First-principles data

hybrid DFT (HSE06) run on Li2BaS2 [P-3m1] finished: computed lowest direct band-gap energy E_dir = 4.075 eV